First-principles data

compound  space group  case  theory  result
KAsF6  C2/m  -  HSE12  theoretical band gap 9.01 eV
TiCuAl6  Cmmm  V_Ti×, vs. pure elements, 32 atoms/cell  r2SCAN+rVV10  defect formation energy 2.65 eV
Sc3RuGa3Ge2  P31m  Ti substituting for Sc, 1 in 9  DFT (PBEsol)  density of states within about 0.4 eV of the Fermi level 0.336 states/eV per atom
VAu6Cu  Pmmm  Zn_Cu, sublattice concentration 1/4  MACE-MPA-0 (machine-learned potential)  substitution energy -0.46 eV